DFT results

[PBEsol] SrCu4Ga4 (I4/m), (100) surface, 8.3 Å film (remark: doubtful): density of states within about 0.2 eV of the Fermi level = 0.269 states/eV per atom
[MACE-MPA-0 (machine-learned potential)] Zr₆C₂N₃O (C2/m): volume = 12.5 Å³ per atom